Calculated properties

compound; space group; functional; remark; static dielectric constant
indium iodide InI2; Pnna, No. 52; r²SCAN and r²SCAN+rVV10; -; 14.2
beta-Gd2B4O9; -; r²SCAN and HSE06; -; 11.2
α-Al2Ca3N4; -; r²SCAN; -; 15.4
La3Se4O12F; P6_3mc, No. 186; r²SCAN; has imaginary modes; 7.8
WNa5O4N; Cmc2_1, No. 36; r²SCAN; -; 9.2
Hg4OF6; P6_3mc, No. 186; r²SCAN; -; 16.0
AlAgSi2O6; C2/c, No. 15; r²SCAN; -; 6.3
Y2Te3; C2/m; r²SCAN and r²SCAN+rVV10; -; 16.9
VCaSi2O6; C2/c, No. 15; r²SCAN+U and HSE06; -; 7.9
scandium selenide Sc2Se3; C2/m, No. 12; r²SCAN; -; 22.6
MnN2F4; C2/m, No. 12; r²SCAN+U+rVV10 and HSE06; -; 4.2
NiTi4(PO4)6; R-3; r²SCAN+U and HSE06; -; 11.6
Mg4SiS6; Cc; r²SCAN; -; 9.8
ordered AgAlTe0.5Se1.5; C2, No. 5; r²SCAN and r²SCAN+rVV10; -; 8.7
Ho2SiO4Se; Pbcm, No. 57; r²SCAN; -; 18.7
Cu2MgTiSe4; I-42m; r²SCAN; -; 12.5
ordered Mg0.5Cd0.5Te; Pm, No. 6; r²SCAN and r²SCAN+rVV10; -; 8.2
Pb2O(CO3); P212121; r²SCAN; -; 17.9
H-type La2Si2O7; P-1; r²SCAN; -; 14.0
magnesium iron palladium oxide MgFe2PdO6; R3, No. 146; r²SCAN+U and HSE06; -; 16.0
Ga4HgAs4Se; R3m, No. 160; r²SCAN and r²SCAN+rVV10; -; 15.5
strontium nickel oxide Sr3Ni2O5; Immm, No. 71; r²SCAN+U; -; 12.7
Li4Sr3Ge2N6; C2/m; r²SCAN; -; 20.8
Hf(CN2)2; Pbcn; r²SCAN; -; 11.7